Computed values

| formula | symmetry | functional | strongest infrared line [cm-1] | strongest infrared line's intensity [km/mol] | total infrared intensity [km/mol] | highest polar longitudinal frequency [cm-1] |
|---|---|---|---|---|---|---|
| ZnGeP₂ (zinc germanium diphosphide) | P4̄m2 | r2SCAN meta-GGA | 354 | 537 | 943 | 399 |
| BaAg₂SnSe₄ | I222 | r2SCAN+rVV10 and r2SCAN | 237 | 167 | 1066 | 249 |
| sinhalite (MgAlBO₄) | - | r2SCAN meta-GGA | 922 | 857 | 5291 | 1223 |
| Na₃BiMg₂O₆ | C2/m | r2SCAN meta-GGA | 353 | 1612 | 5501 | 617 |